[r2SCAN] Ca3Pd4Si4 (#71): K0 = 102 GPa
[r2SCAN+U] BaCu2V2O8 (#122): K0 = 67 GPa